DFT results

formula; space group; case; functional; remark; result
c-boron nitride; -; Be_B–V_N center, charge -1, spin 1/2, about Cs symmetry, nucleus: N with 3 B at 1.52 to 1.53 Å and 1 Be at 1.70 Å, 4.06 Å from the atom with the most spin; DD-PBE0 on HSE06 geometries; -; "isotropic ¹⁴N hyperfine coupling a 3.46 MHz; axial ¹⁴N hyperfine coupling b (A∥ = a + 2b) 0.70 MHz; quadrupole coupling eQVzz/h of ¹⁴N -1.87 MHz; net spin on the atom (in its Voronoi cell) 0.011 electrons"
reaction Ru(Me-amd)2(CO)2* → Ru(Me-amd)2(CO)* + CO* on Ru(10-15) precovered with 5.9 CH3 per nm²; -; 1.69 nm² cell, Me-amd: N,N'-dimethylacetamidinate; rev-vdW-DF2; "the saddle has no imaginary mode on a rigid slab; the layer rearranges into a higher form than its reference, and a lower one may exist; the search may have missed a lower arrangement of the layer"; "Ru-C distance in the transition state (breaking bond) 2.98 Å; net Bader charge on the adsorbate in the transition state -1.20 e; zero-point correction to the forward barrier -0.03 eV"
AlSb (F-43m) at 6.25% Zn occupancy of the Al site (1.1×10²¹ Zn atoms per cm³); -; periodic array of neutral dopants, at the undoped r2SCAN+rVV10 lattice, no spin-orbit coupling; r²SCAN; the same calculation in HSE06 missed its lab check; "optical effective mass of the holes 0.437 m_e; unscreened plasma energy 1.84 eV"
monoclinic HfO2; P21/c; Sc on Hf's site next to interstitial Cu, in its lowest form at each charge; HSE; not checked against measurements; "change in formation energy at a hydrostatic volume change of -1.5% (charge 0) 100 meV; change in formation energy at a hydrostatic volume change of +1.5% (charge 0) -106 meV; change in formation energy at -2% biaxial strain in the (001) plane (charge 0) 166 meV; change in formation energy at +2% biaxial strain in the (001) plane (charge 0) -199 meV; change in formation energy at -1% strain under uniaxial stress along [100] (charge 0) 47 meV; change in formation energy at +1% strain under uniaxial stress along [100] (charge 0) -46 meV"
2H-aluminum nitride; -; B_Al–Li_Al center, charge 0, spin 1, about C1 symmetry, nucleus: N with 1 B at 1.61 Å, 2 Al at 1.96 to 1.98 Å and 1 Li at 2.33 Å, with the most spin; r2SCAN on HSE06 geometries; in a test radical the isotropic part was over 25% off the all-electron value; "isotropic ¹⁴N hyperfine coupling a 24.2 MHz; axial ¹⁴N hyperfine coupling b (A∥ = a + 2b) 17.6 MHz"
insertion reaction SiH2I2 + SiF2 → SiHF2SiHI2 in the gas phase; -; -; PBE0-D3(BJ)//ωB97X-D3(BJ); the same calculation in ωB97M-V missed its lab check on activation energies; activation enthalpy at 298 K (from separated reactants, singlet path) 77.9 kJ/mol
carbon substituting for oxygen together with added hydrogen near the amorphous Al2O3/amorphous InGaZn4O7 interface; -; 1.9 Å into the amorphous InGaZn4O7 from interface 1; HSE; "one site in one model; the passivant doesn't stay bonded at the defect"; net spin moment (charge state +7) 0.00 μB
zinc-blende gallium phosphide; -; Re_Ga, in its lowest form at each charge; HSE; not checked against measurements; "relaxation volume (charge +1, Fermi level at the valence band top) 0.6 Å³; relaxation volume (charge +1, Fermi level at the conduction band bottom) -2.6 Å³; slope of the formation energy with tensile biaxial strain in the (001) plane (charge +1, Fermi level at the valence band top) -4 meV/%; slope of the formation energy with tensile strain under uniaxial stress along [110] (charge +1, Fermi level at the valence band top) -2 meV/%"
isolated Al adatom on W(110) with a 0.5 ML (2×1) overlayer of O occupying threefold hollow sites; -; including any reaction with the surface; GGA-PBEsol; "the same calculation in r2SCAN+rVV10 missed its lab check; it reacts with the surface, and a lower structure may well be missing"; binding energy against the free atom (positive if bound) 3.41 eV
Si–H-terminated 4H-SiC(0001) (one H on each outermost Si); -; recoil ejection of C from the surface, kick 25° from the outward normal at a random open azimuth to the C atom, which has 4 C-Si bonds to the surface and lies 2.10 Å below the highest atom, 0.98 nm² cell at 0 K, one trajectory after a recoil of 19.69 eV; r2SCAN molecular dynamics; -; "force pulling the C back (at 3.64 fs) 5.64 eV/Å; force pulling the C back (at 7.17 fs) 3.88 eV/Å; force pulling the C back (at 10.47 fs) 5.37 eV/Å; force pulling the C back (at 14.91 fs) 4.74 eV/Å; force pulling the C back (at 20.56 fs) 4.23 eV/Å; force pulling the C back (at 26.66 fs) 3.15 eV/Å"
CuAu-I ordered In0.5Ga0.5As; P-4m2, tetragonal; Ir_Ga, an ordered alloy, in its lowest form at each charge; DD-r2SCAN; not checked against measurements; "lowest principal value of the elastic dipole (positive if it expands the crystal) (charge +2, Fermi level at the valence band top) -2.9 eV; middle principal value of the elastic dipole (positive if it expands the crystal) (charge +2, Fermi level at the valence band top) 1.9 eV; highest principal value of the elastic dipole (positive if it expands the crystal) (charge +2, Fermi level at the valence band top) 1.9 eV"
bare Cu(111) surface; -; "N atom (bonded to 2 C and Zr, and to Cu of the surface; one of 2 alike) of intact adsorbed Zr(NEtMe)4, coverage 0.67 per nm²"; r2SCAN on r2SCAN+rVV10 geometries; -; "Bader charge of N (ground state) -1.25 e; Bader charge of N (with the core hole, counting its charge) -1.21 e; adsorbate's gain of Bader electrons with the core hole (which overstates the charge transfer) 0.50"
amorphous InGaZnO4 of low density (4.75 g/cm³); -; "O vacancy with one H 4.1 Å away (charge 0; as H on metal; the missing O was bonded to 1 In and 2 Ga; the metals nearest to the vacant site are In at 1.7 Å, Ga at 2.3 Å, Zn at 2.3 Å, Zn at 3.8 Å and Ga at 3.8 Å)"; HSE06 on r2SCAN geometries; "not checked against measurements; a learned potential made the glass; this form is never the stable one in HSE06"; "standard deviation of the whole ESR pattern from In, Ga and H hyperfine splittings 576.7 mT; standard deviation of the whole ESR pattern from In, Ga and H hyperfine splittings (without the nucleus that adds most) 5.3 mT; participation ratio of the spin (as a share of a cell of about 170 atoms) 0.024"
β-gallium oxide; -; Hf_Ga–O_i center, in its lowest form at each charge; DD-r2SCAN; "the pair may not be bound; the supercell may bias an open shell's anisotropy; not checked against measurements"; "lowest principal value of the elastic dipole (positive if it expands the crystal) (charge +2, Fermi level at the valence band top) 15.7 eV; middle principal value of the elastic dipole (positive if it expands the crystal) (charge +2, Fermi level at the valence band top) 20.6 eV; highest principal value of the elastic dipole (positive if it expands the crystal) (charge +2, Fermi level at the valence band top) 22.8 eV"
O on N's site with added H near the interface of Al2O3 on GaN(0001); -; 0.9 Å into the GaN from interface 1, the Ga face, (0001), of GaN against Al2O3; HSE; one site in one model; net spin moment (charge state 0) 0.00 μB
reaction HCOOH* → HCO* + OH* on Rh(111) precovered with 1.9 (MeCp) per nm²; -; 1.57 nm² cell; RPBE//rev-vdW-DF2; any barrier to entering the layer is left out; energy of the transition state relative to the gas-phase reactant 0.75 eV
step TiF* + H* → Ti* + HF* on the Si/Ti-terminated Ti5Si3(0001) surface; -; -; harmonic transition-state theory on RPBE//rev-vdW-DF2; the program warned about an electronic state; "log10 of the forward rate constant in s⁻¹ (200 °C, per site at unit coverages) -17.5; log10 of the forward rate constant in s⁻¹ (300 °C, per site at unit coverages) -12.0; log10 of the forward rate constant in s⁻¹ (400 °C, per site at unit coverages) -8.1; log10 of the backward rate constant in s⁻¹ (300 °C, per site at unit coverages) 12.8"
reaction SiH2I2* → SiH2I* + I* on Si-terminated CoSi2(111) precovered with 2.7 Me-amd per nm²; -; 1.49 nm² cell, Me-amd: N,N'-dimethylacetamidinate; optB88-vdW//rev-vdW-DF2; "not checked against measurements; the layer rearranges into a lower form than its reference; an adsorbed state may be short-lived; the layer has a lower arrangement that the search missed"; reaction energy (each species adsorbed separately) -1.65 eV
a-InGaZnO (In:Ga:Zn = 2:1:1); -; "In atom (bonded to 5 O; to 4 O without the defect; 3.86 Å from the defect) at an O vacancy holding one H (charge +1; as H on metal; the missing O was bonded to 3 In; nearest metals In at 1.9 Å, In at 2.1 Å, In at 2.3 Å, In at 3.1 Å and Ga at 3.3 Å)"; HSE06 on r2SCAN geometries; "such values missed their lab check, which had only other elements; a learned potential made the glass"; quadrupole coupling C_Q of ¹¹⁵In 145 MHz
single Ta atom inserted into an organosilicate glass network (SiCOH) with a 2:3 ratio of methyl groups to Si atoms; -; charge +1, Fermi level at mid-gap, mean over cells' lowest sites; DD-PBE0 on r2SCAN geometries; "not checked against measurements; the glass is a bond-switching model"; solution energy (against a free Ta atom) -3.86 eV
InS/ZrSe2 bilayer with InS in the GaSe structure on top, antiparallel, AbC BaaB stacking; -; sites lettered from the bottom, anions in capitals, strained to a common lattice; optB86b-vdW; not checked against measurements; "valence band maximum relative to the vacuum above -5.906 eV; conduction band minimum relative to the vacuum above -5.354 eV"
P at the coincidence-site interface formed by Mo(110) and wurtzite-type AlN(000-1) with N termination; -; one solute atom per 0.84 nm², matched at 6:5 surface cells, rotated by 19.5°, AlN strained by 1.4% and -0.6%; GGA-PBEsol; "the same calculation in r2SCAN missed its lab check; an idealized interface, with no sites tried inside the AlN"; Rice-Wang change in the work of separation per solute atom (negative if embrittling) (solute on the Mo fracture surface) -0.75 eV
ordered GeSe0.25S0.75; P-1, triclinic; Zr_Ge, an ordered alloy, on the 2i site with 2 S + 1 Se neighbours at a mean 2.48 Å; r2SCAN+rVV10 with HSE06 band edges; -; "zero phonon line (electron capture at charge +2) 0.98 eV; relaxation energy (electron capture at charge +2) 0.22 eV; mean phonon energy (electron capture at charge +2) 20 meV; lower bound on the Huang Rhys factor (electron capture at charge +2) 10.8; classical barrier to nonradiative capture (electron capture at charge +2) 0.67 eV; emission width at 300 K (electron capture at charge +2) 0.26 eV"
cubic zinc-blende AlN with 25% of the cations substituted by Zn and 25% by Ge; -; stress-free, one quasi-random Al24Zn12Ge12N48 cell; HSE06 on r2SCAN+rVV10 geometries; this method missed its lab check; calculated band gap (counting any defect levels) 2.7 eV